{"formula": "SiH2I2 adsorbed on a silicon-terminated NbSi2(10-12) slab precovered with 5.2 iodine atoms per nm²", "case": "periodic surface cell of 1.53 square nanometres", "xc": "optB88-vdW//rev-vdW-DF2", "remark": "the same calculation in rev-vdW-DF2 missed its lab check on clean surfaces; the surface itself rearranges; an adsorbate has partly split; an adsorbed state may be short-lived; it may split as it lands; it binds differently on the clean surface", "E_ads − E_ads(clean surface), positive if weaker [eV]": 0.67}